First-principles data

IrCoV2Si2 (#115) | DFT (r2SCAN) | formation energy -0.62 eV per atom
CaSiP2O8 (#15), -3.6% uniaxial strain along [001], other dimensions held | SCAN+rVV10 | calculated direct band gap 6.737 eV
Y3MgLi2S6 (#12), +1.5% shear strain between [001] and [010] | PET-MAD-S 1.6 (machine-learned potential) | E_strain 0.476 meV atom⁻¹ | shearing stress (τ) 0.527 GPa
PdZr3Si3 (#12), +3% biaxial strain in the (001) plane | DFT (r2SCAN) | longest Pd–neighbour distance in the first coordination sphere 2.514 angstrom | lattice strain Δd/d0 of the (001) planes -2.107 %
Ta5Ag (C2/m) | EAM (force field) (remark: doubtful: it relaxed to a cell whose proportions differ from the given one's by over 8%; without LO-TO splitting) | ω_max(Γ) 173 1/cm
ordered ZnSe0.8Te0.2 (#160) | Stillinger-Weber (force field) | arithmetic mean of the Voigt and Reuss shear moduli 31.43 GPa | Young's modulus E in the Hill approximation 82.66 GPa | second-order elastic constant C11 137.8 GPa | second-order elastic constant C12 61.79 GPa | second-order elastic constant C13 44.95 GPa | second-order elastic constant C33 102.8 GPa
Y4CPb2 (I4/mmm) | DFT (r2SCAN) | formation energy -0.81 eV per atom
C6H8Cl2N2Ni (#13) | r2SCAN+rVV10 | lattice parameter along the a axis 6.807 angstrom | lattice constant b 10.19 angstrom | cell parameter along the c axis 6.636 angstrom | crystallographic density Dx 1.939 g/cm3 | average nearest-neighbour interatomic distance 1.256 angstrom | angle between the a and c axes of the conventional cell 117.8 deg
ordered Sr0.5Ca0.5PdCd2Si (#5) | r2SCAN-L | electronic DOS in a window of about ±0.2 eV centered on the Fermi energy 0.496 states/eV per atom
C3NH5Br, two-dimensional crystal | DFT (PBEsol) | electron affinity 2.64 eV
TaV3Ge8 (Immm) | DFT (r2SCAN) | electronic DOS in a window of about ±0.4 eV centered on the Fermi energy 0.404 states/eV per atom
wurtzite zinc polonide | DFT (PBEsol) | elastic-constant Debye temperature TD 164.1 K